crystal, space group, system, theory, remark, result
4H-SiC, -, "Al_C center, C_h site, net magnetic moment 2 μB when the charge is +1 and 1 μB when it is 0", HISS, "the same atoms are lower as another defect; the spin is unsure; the carrier changes its orbital on the way; such barriers missed their lab check, and real ones can be far lower", Marcus capture barrier (electron capture at charge +1) 1.62 eV; Marcus capture barrier (hole capture at charge 0) 0.79 eV
reaction Ir(C2H4)2(acac)* → Ir(C2H4)2* + acac* on Ir(111) precovered with 23.0 B per nm², -, "1.61 nm² cell, acac: acetylacetonate", optB88-vdW//rev-vdW-DF2, "the same calculation in rev-vdW-DF2 missed its lab check on clean surfaces' barriers; the layer has a lower arrangement that the search missed; the barrier may be too high, as the path starts above the reactants' lowest state; the search may have missed a lower arrangement of the layer; the saddle is mainly another motion than the bond's breaking", activation barrier from the adsorbed reactant 0.68 eV; energy of the transition state relative to the gas-phase reactant -2.07 eV
HfSiO₄, "I4₁/amd, No. 141", "La_Hf center, charge 0, spin 1/2, about C1 symmetry, nucleus: O with 1 Si at 1.65 Å and 1 Hf at 2.09 Å, with the most spin", hybrid DFT (HSE06), the defect's images may have set the spin's place, principal ¹⁷O hyperfine value (smallest in size) 34.4 MHz; principal ¹⁷O hyperfine value (middle in size) 35.4 MHz; principal ¹⁷O hyperfine value (largest in size) -239 MHz; core-polarization part of the isotropic ¹⁷O hyperfine coupling 77.2 MHz
reaction Ti(N(CH3)2)2Cl2* + SiCl3* → Ti(N(CH3)2)2Cl* + SiCl4* on Si/Ti-terminated C54-TiSi2(131) (axes a < b < c), -, -, harmonic transition-state theory on r²SCAN+rVV10//rev-vdW-DF2, "the same calculation in rev-vdW-DF2 missed its lab check on barriers; close to its periodic image, so may depend on the cell's size; only an estimate, as no saddle converged; further bonds break past the saddle", "log10 of the forward rate constant in s⁻¹ (200 °C, per site at unit coverages) -2.0; log10 of the forward rate constant in s⁻¹ (300 °C, per site at unit coverages) 0.8; log10 of the forward rate constant in s⁻¹ (400 °C, per site at unit coverages) 2.7; log10 of the backward rate constant in s⁻¹ (300 °C, per site at unit coverages) 12.8"
"Ge(100)-(2×1):H,OH with one of each on every dimer and all OH along the same edge of the row", -, "N atom (in C8H25HfN4; bonded to 2 C and Hf; one of 2 alike) of reacted Hf(NMe2)4 (turned into C8H26HfN4O (with H2O from the slab, on Ge and O)), adsorbate coverage of 0.78 per nm²", PBEsol ΔSCF on r²SCAN+rVV10 geometries, not checked against measurements; other products may be lower, core-level N 1s binding-energy shift (relative to N bonded to 2 C and Hf in gaseous Hf(NMe2)4) -1.25 eV
the reaction Ni(CH2CHCH2)(Cp)* + H* → Ni(CH2CHCH2)* + CpH* on Ni-terminated δ-Ni2Si(100) (axes b < a < c) precovered with 7.6 H per nm², -, 1.05 nm² cell, harmonic transition-state theory on RPBE//rev-vdW-DF2, "the layer rearranges into a higher form than its reference, and a lower one may exist; an adsorbate's ring lies on the surface, and has nearly left its metal; the barrier may be too low, as DFT didn't follow the whole path; DFT didn't follow the whole path; may be too fast, as any rise to the separated fragments isn't counted", "log10 of the forward rate constant in s⁻¹ (200 °C, per site at unit coverages) 7.3; log10 of the forward rate constant in s⁻¹ (300 °C, per site at unit coverages) 8.2; log10 of the forward rate constant in s⁻¹ (400 °C, per site at unit coverages) 8.9"
wurtzite AlN, P63mc, "Ca on Al's site, charge 0, spin 1/2, about Cs symmetry, nucleus: N with 4 Al at 1.86 to 1.90 Å, 2.78 Å from the atom with the most spin, mean of 2 alike", DD-PBE0 on HSE06 geometries, -, isotropic ¹⁴N hyperfine coupling a 3.60 MHz; axial ¹⁴N hyperfine coupling b (A∥ = a + 2b) 3.31 MHz; quadrupole coupling eQVzz/h of ¹⁴N -0.08 MHz; net spin on the atom (in its Voronoi cell) 0.057 electrons
amorphous Al₂O₃ with one added In atom, -, "defect charge +1, ensemble average over cells", r²SCAN+rVV10 on r²SCAN geometries, not checked against measurements; a learned potential made the glass; a lower path may be missing, barrier to migrate 10 Å from its lowest site 3.70 eV
amorphous In-Ga-Zn-O (In:Ga:Zn = 3:1:1), -, "O atom (bonded to 1 In, 2 Ga and 1 Zn at 1.86 to 2.50 Å), pristine structure from quench run 8", r²SCAN with semicore states, such values missed their lab check; a learned potential made the glass, quadrupole coupling C_Q of ¹⁷O 2.76 MHz
H_i in the interfacial region of HfO₂ on Ge(001), -, "0.2 Å into the amorphous HfO2 from interface 1, the upper (001) face of Ge against HfO2, bonded to 1 O at charge +1, bonded to 1 O at charge -1, Fermi level at the VBM of Ge, against H2 molecules", DFT (r2SCAN), one site in one model; includes a wider rearrangement of the stack; its depth differs with its charge; not checked against measurements, formation energy (charge +1) -0.84 eV
the reaction Rh(cod)(Cp)* → Rh(cyclo[CCH2CH2CHCHCH2CH2CH])(Cp)* + H* on Rh(100), -, "cod: 1,5-cyclooctadiene", harmonic transition-state theory on r²SCAN+rVV10//rev-vdW-DF2, "the same calculation in rev-vdW-DF2 missed its lab check on barriers; only an estimate, as no saddle converged", log10 of the forward rate constant in s⁻¹ (200 °C) 7.7; log10 of the forward rate constant in s⁻¹ (300 °C) 8.5; log10 of the forward rate constant in s⁻¹ (400 °C) 9.0; log10 of the reaction probability per collision from the gas (300 °C) 0.0
unpassivated TiN(100) surface, -, "reaction GaEt3 → GaEt2* + Et* (dissociative adsorption), 1.16 nm² supercell", rev-vdW-DF2//r²SCAN+rVV10, r2SCAN+rVV10 missed its lab check on barriers; a structure isn't fully relaxed, activation barrier (from the adsorbed state) 0.76 eV; transition-state energy (relative to the separated reactants) -0.57 eV; reverse barrier 0.01 eV; overall barrier (largest rise from any state to a later one) 0.76 eV
V_Ga near the SiO₂/(11̄00)-oriented GaN interface, -, "d = 3.4 Å from interface 2 into GaN, NN: 4 N", hybrid DFT (HSE06), one site in one model; the defect moves or rebonds away from this site; this method missed its lab check, isotropic N-14 hyperfine coupling of the atom with the most spin (charge state +2) 80.6 MHz
"Y interstitial in hydrogenated amorphous silicon carbonitride (a-SiCN:H, 21 at.% H)", -, "in the 0 charge state, mean over the most stable site of each cell", PBEsol on r²SCAN geometries, not checked against measurements; the glass is a bond-switching model; the guest binds to a flaw of the glass in some cells; the glass settled further in some cells, solution energy (against bulk Y) -1.44 eV; solution energy (against a free Y atom) -6.05 eV
SiBr₂CH₃ surface species on ScSi(010) with Sc and Si in the topmost layer (axis lengths c < a < b), -, -, r²SCAN+rVV10//rev-vdW-DF2, "the same calculation in rev-vdW-DF2 missed its lab check; some starts fell apart, so it may be short-lived", "formation energy (against CH4(g), SiH4(g), HBr(g) and H2(g)) -3.28 eV"
manganese replacing aluminum at a Σ9 (221)/[11̄0] symmetrical tilt grain boundary in NiAl with the CsCl structure, -, solute coverage 4.06 atoms/nm², DFT-LDA, a lower structure may exist, magnetic moment of the Mn solute 3.03 μB
amorphous SiO₂ surface with 1.4 free OH/nm², -, "etch step (*O)SiF3 + HF(g) + HF(g) → *OH + HF(g) + SiF4(g) (HF breaking the last Si-O back bond, with a second HF as the proton's relay; once the site has reacted with 2 HF), scission of the 1.59 Å bond at the Si with starting bonds Si-F 1.56, 1.57, 1.58 Å and Si-O 1.59 Å, in-plane cell area 1.45 nm²", HSE06-D3(BJ)//r²SCAN+rVV10, "one patch of a glass that a learned potential made; one site of one small amorphous model; the surface is metastable, as it has a lower form", "lowest unoccupied level of the slab (after the step, with any gaseous product gone, relative to vacuum) -1.74 eV"
zinc-blende BN, -, "Hᵢ-C_N pair, charge 0, Cs symmetry, local vibrational mode: the 2nd highest of 2, a bend or wag of H across its bond to C", HSE06 at r²SCAN's lattice, -, harmonic wavenumber 1794 cm-1
the reaction MoOF4* → MoF4* + O* on Mo(110) precovered with 10.7 F per nm², -, 1.12 nm² cell, optB88-vdW//rev-vdW-DF2, "the same calculation in rev-vdW-DF2 missed its lab check on clean surfaces' barriers; the layer has a lower arrangement that the search missed; the layer rearranges into a higher form than its reference, and a lower one may exist; the barrier may be far too high, as the top wasn't joined to the reactant; no saddle, as the path falls straight to the products", energy of the proposed path's top relative to the gas-phase reactant -1.98 eV
interstitial nitrogen near the interface of SiO₂ on Si₃N₄, -, "1.1 Å from interface 2 on the a-SiO₂ side, q = +1: 1 N + 1 Si neighbours, q = -3: 3 Si neighbours", TASK, one site in one model; one charge is only metastable; its depth differs with its charge; the same calculation in HSE06 missed its lab check, transition level above valence band of amorphous Si3N4 (+1/-1) -0.07 eV
HfO₂/SiO₂ gate stack on Si(001), -, O atom (bonded to 2 Si at 1.61 to 1.65 Å with an angle of 148°; 2.2 Å from the defect's centre; 1.1 Å into the amorphous SiO2 from the Si/SiO2 interface at the channel's upper face) at an O vacancy (charge 0; 0.1 Å into the amorphous SiO2 from the Si/SiO2 interface at the channel's upper face) in a stack, PBEsol ΔSCF on HSE06 geometries, atoms' shifts narrowly missed their lab check; one small model of the interface, core-level O 1s binding-energy shift (relative to the same atom without the defect) -0.08 eV; initial-state part of the O 1s shift (relative to the same atom without the defect) 0.11 eV; final-state (screening) part of the O 1s shift (relative to the same atom without the defect) -0.19 eV
defective SrHfO₃ in the perovskite structure with 1 O vacancy and 2 Hf-site Er per 8 f.u., -, "cell relaxed to zero stress, most favorable configuration found, in space group Pm", DFT (PBEsol), not checked against measurements; 4f levels left out, calculated band gap 2.79 eV
"aminated monoclinic HfO2(001), with 3.8 bridging NH2 and 3.8 bridging OH per nm²", -, "surface O atom (bonded to 2 Hf; accepting an H bond from O; 0.7 Å below the adsorbate-free surface's top heavy atom) beside reacted O3 (split into HO2 (with H from the slab, on Hf) and H2NO (with NH2 from the slab, with no bond to the surface)), coverage 0.95 per nm²", r²SCAN on r²SCAN+rVV10 geometries, "the surface is metastable, as it has a lower form; other products may be lower", "Bader charge of O (ground state) -1.27 e; Bader charge of O (with the core hole, counting its charge) -0.76 e"
"SiH₃OCH₃ on ZrSi₂(021) (axes c < a < b), Si termination", -, -, rev-vdW-DF2, -, zero-point energy change on adsorption 0.01 eV; net Bader charge on the adsorbate -0.75 e; work function change on adsorption (one adsorbate per 0.92 nm²) -0.72 eV; highest harmonic wavenumber of the adsorbate 3042 cm-1